K3Ag3Bi2 [R-3m] by r²SCAN -> wavenumber of the lowest-lying optical phonon at the Brillouin zone centre (negative if imaginary) 47.39 cm-1, average high-frequency dielectric constant 9.057, zero-frequency electronic refractive index (directional average) 3.010
CaHgO$_{2}$ [R$\bar{3}$m], +3% [11$\bar{2}$0] uniaxial strain by GGA-PBEsol -> E(ε) − E(0) 3.345 meV per atom, axial stress under uniaxial loading (tensile positive) 2.125 GPa
RhPt$_{2}$Zn [P4/mmm] by SCAN -> electronic density of states near the Fermi level (within about 0.2 eV) 0.699 states/eV per atom, avg. Fermi velocity v$_{F}$ 4.801 10⁵ m/s
Ba$_{3}$GeS$_{2}$O$_{3}$ [R3m] by WC -> calculated band gap 2.72 eV
ordered Mg$_{0.25}$Cd$_{0.75}$S [P3m1] by DD-r2SCANH -> calculated lowest direct band-gap energy E$_{dir}$ 3.204 eV
TiPdGe [F-43m] by AM05 -> wavenumber of the lowest-lying optical phonon at the Brillouin zone centre (negative if imaginary) 207.5 cm-1, average high-frequency dielectric constant 21.55, zero-frequency electronic refractive index (directional average) 4.643, optical anisotropy Δn (n$_{e}$ − n$_{o}$) 0.000
MnCo$_{2}$Al [Fm$\bar{3}$m], (001) biaxial strain, ε = +1.6% by PBEsol+DMFT -> max. long-lived d moment (PM state) 3.245 μ_B, largest instantaneous d-shell moment m$_{inst}$ 3.467 μ_B
FeRh$_{2}$Sb [I4/mmm] by r²SCAN -> net spin moment 0.90 μ_B/atom [observed: FeRh2Sb (phase not stated): saturation moment per atom = 0.7 μB (77 K, in 7 kOe)]
La$_{3}$Zn$_{2}$Ga [Cmmm] by PET-OMat-S (machine-learned potential) -> heat of formation -0.40 eV per atom
Ta$_{2}$Ru$_{3}$ [I4/mmm] by HSE -> electronic density of states near the Fermi level (within about 0.2 eV) 0.454 states/eV per atom
Cd4Hg2STe5 [P3m1] by r²SCAN -> wavenumber of the lowest-lying optical phonon at the Brillouin zone centre (negative if imaginary) 13.44 cm-1
Ag$_{3}$In [Pmm2] by GGA-PBEsol (remark: doubtful: the cells may differ in a second way, such as a distortion that only some of them made, so their differences needn't come from the stated change) -> λ$_{ep}$ 0.271, electronic MFP λ$_{e}$ (T = 300 K) 20.33 nm
SrZrSi$_{2}$O$_{7}$ [C2] by optB88-vdW (remark: doubtful: it includes the strain energy of another functional's geometry) -> heat of formation -3.28 eV per atom
V$_{6}$CO$_{2}$ [P$\bar{3}$1m], with the lattice vectors of Ti$_{6}$CO$_{2}$ by MS1 -> electronic density of states near the Fermi level (within about 0.2 eV) 0.861 states/eV per atom
CoPd$_{8}$ [I4/mmm] by PET-OMat-S (machine-learned potential) (remark: without LO-TO splitting) -> highest phonon wavenumber at q = 0 (without LO–TO splitting) 201 cm-1
Mg$_{3}$PtZn$_{3}$Ge$_{2}$ [P$\bar{6}$2m] by HSE -> calculated band gap 0.00 eV
Sr4GeTe5 [I4/mmm] by HSE -> calculated band gap 1.63 eV
CuInW$_{2}$O$_{8}$ [C2/c] by DD-RSH-CAM -> calculated band gap 3.15 eV
Ba$_{2}$AgAsO$_{6}$ [I4/m] by r²SCAN -> wavenumber of the lowest-lying optical phonon at the Brillouin zone centre (negative if imaginary) 105.9 cm-1
MnCu [P4/mmm] by r²SCAN -> a-axis length 2.630 Å, lattice parameter c 3.740 Å, crystallographic density D$_{x}$ 7.604 g/cm3, average nearest-neighbor distance 2.630 Å
MgScCu$_{4}$ [F$\bar{4}$3m] by HSE -> B$_{0}$ 97 GPa
TeSO4 [Ima2] by GGA-PBEsol -> heat of formation -1.10 eV per atom
NaHSe [P2$_{1}$/m] by GGA-PBEsol -> wavenumber of the lowest-lying optical phonon at the Brillouin zone centre (negative if imaginary) 47.45 cm-1, average high-frequency dielectric constant 4.109, zero-frequency electronic refractive index (directional average) 2.027
In$_{4}$As$_{2}$NP [Cm], +1% [001] uniaxial strain by HISS+SOC -> V/N 23.6 Å³/atom